{"formula": "tetragonal MoTa2O6", "sg": "P42/mnm", "case": "(001) surface, 12.8 Å thin film", "xc": "HSE12s+SOC", "remark": "doubtful: the cell isn't fully relaxed", "ionization potential [eV]": 3.8}
{"formula": "orthorhombic Al3B2As5", "sg": "Imm2", "case": "(100) surface, 3.7 Å thin film", "xc": "GAM", "ionization potential [eV]": 5.3}
{"formula": "monoclinic PtZrHfSe6", "sg": "Cm", "case": "isolated sheet, N = 2 layers", "xc": "LDA", "ionization potential [eV]": 5.6}
{"formula": "orthorhombic Hg2MgS3", "sg": "Imm2", "case": "(010) surface, 18.4 Å thin film", "xc": "r²SCAN", "ionization potential [eV]": 6.3}
{"formula": "tetragonal Sc2YSb3", "sg": "I4/mmm", "case": "(100) surface, 4.2 Å thin film", "xc": "PBEsol", "ionization potential [eV]": 4.4}
{"formula": "FrCuO", "sg": "Cmcm", "case": "(100) surface, 15.2 Å film", "xc": "LDA", "ionization potential [eV]": 2.7}
{"formula": "cubic CrNaCs2F6", "sg": "Fm-3m", "case": "(110) surface, 9.2 Å thin film", "xc": "r2SCAN+rVV10", "ionization potential [eV]": 5.2}
{"formula": "LaY3S6", "sg": "P21/m", "case": "(010) surface, 7.9 Å film", "xc": "PBEsol", "ionization potential [eV]": 5.6}